Computed values

| crystal | symmetry | system | method | remark | density of states within about 0.4 eV of the Fermi level [states/eV per atom] |
|---|---|---|---|---|---|
| Au | Im3̄m | substitutional germanium impurity (GeAu), 1 of 32 replaced | GGA-PBEsol | - | 0.285 |
| 1T-HfTe2 | P-3m1 | S substituting for Te, 1 in 18 | r²SCAN+D3(BJ) | - | 0.178 |
| fluorite-type Al₂Pt | Fm3̄m | substitutional cadmium impurity at the platinum site (CdPt), 1 of 16 replaced | MS0 | - | 0.359 |
| Al₃Ag₂Ca₂ | C2/m | substitutional zinc impurity at the silver site (ZnAg), 1 of 12 replaced | MS1 | - | 0.449 |
| ZnAu₇ | Fm3̄m | substitutional mercury impurity at the zinc site (HgZn), 1 of 4 replaced | WC | - | 0.306 |
| SnGaIrCa | Cmc2₁ | substitutional bismuth impurity at the tin site (BiSn), 1 of 8 replaced | r²SCAN | - | 0.417 |
| Ga3B2P3Sb2 | R3m | Al substituting for Ga (next to 3 P), 8.33% Al | GGA-PBEsol | doubtful: differences from other cells or methods may come from unequal k-meshes, smearings or other settings | 0.144 |
| Y₃MgO | R3̄m | substitutional calcium impurity at the magnesium site (CaMg), 1 of 7 replaced | HSE | - | 0.570 |
| Pt₄S₆SeTe | P3m1 | neutral platinum vacancy (VPt) (site 4 of 4), simulation box of 36 atoms | BEEF-vdW | - | 0.314 |
| CaCu2Al2 | I4/mmm | - | r²SCAN+D3(BJ) | - | 0.461 |
| SnRuLa₄ | C2/c | - | HISS | doubtful: the cell's symmetry or starting geometry may have kept it from a lower structure | 0.740 |
| Sc5Si3 | P63/mcm | Sb substituting for Sc (15-fold site), 1 in 20 | SG4 | - | 0.684 |